First-principles data

InAl2NP2 (space group I-4m2) by DFT (PBE) => energy of formation -0.46 eV/atom